monoclinic InGaAl2P4 (Cm)
functional: HSE06
calculated electronic band gap: 2.23 eV

monoclinic Fr2Ga2Bi2O (C2/m)
functional: PET-MAD-S 1.6 (machine-learned potential)
lowest ω_opt(Γ) (< 0 if imaginary): 33.99 cm⁻¹

orthorhombic Na2HgCl4 (Cmmm)
functional: BEEF-vdW
remark: doubtful
direction-averaged hole mass mh (harmonic mean): 2.199 mₑ

tetragonal Ag2CdI4 (I-42m), under biaxial strain of -1.2% in the (100) plane
functional: PBEsol
calculated Eg (direct): 1.634 eV

ZrPd5 (Cmmm)
functional: LDA
volume per atom: 15.0 A^3/atom

rhombohedral NbV2C2 (R-3m)
functional: SG4
formation energy per atom: -0.57 eV/atom

trigonal ordered Sn0.25Si0.25Ge0.5 (P3m1), +1.5% [1-100] uniaxial strain
functional: PBEsol
volume per atom: 25.0 A^3/atom

monoclinic Sr2YAgSe4 (P2/m), external pressure of 4 GPa
functional: HSE06
calculated electronic band gap: 1.43 eV

monoclinic Na4IrO4 (C2/m)
functional: vdW-DF-C09
remark: doubtful: the gap is so narrow that the bands may be crossed or inverted
calculated electronic band gap: 0.12 eV

PdAuIn2 (P4/mmm)
functional: r2SCAN+rVV10
remark: doubtful: it includes the strain energy of another functional's geometry
formation energy per atom: -0.34 eV/atom

monoclinic MgScAlHfN4 (P2/m)
functional: MS0
enthalpy of mixing ΔH_mix from the P2/m end members MgSc2HfN4 and MgAl2HfN4: 73.11 meV per atom

rhombohedral BaB2PbO6 (R-3), under biaxial strain of +3% in the (10-10) plane
functional: HSE06
calculated electronic band gap: 3.24 eV